DFT results

Task: estimate the r²SCAN result for Al5Pd2La (space group No. 71).
Answer: imaginary part of the interband dielectric function at 3 eV 14 and imaginary part of the interband dielectric function at 5 eV 7.0